A substitutional nickel impurity at the silver site (NiAg) in Ag2CO3 (silver carbonate) [P21/m] (1/12 substitution) was studied in GGA-PBEsol, where its unit-cell edge length a equals 3.144 Å, its b lattice parameter equals 9.537 Å, its c-axis length equals 4.944 Å, its average bond length at the dopant site (3 nearest neighbors) equals 2.015 Å and its relative variation of the volume per atom equals -0.906 %.
Within r²SCAN, HfTi3Ni3Si5 [Pm] is found to have a unit-cell edge length a of 6.610 Å, a b lattice parameter of 3.507 Å and a c-axis length of 7.425 Å.
Within r²SCAN, Ru substituting for Zr (6-fold site) in hexagonal ZrO [P-62m] (1 in 18) is found to have a unit-cell edge length a of 5.310 Å, a c-axis length of 3.169 Å, an average bond length at the dopant site (6 nearest neighbors) of 2.337 Å and a relative variation of the volume per atom of 0.047 %.
Within r²SCAN, Mg6VZnO8 [P4/mmm] is found to have a unit-cell edge length a of 4.238 Å and a c-axis length of 8.446 Å.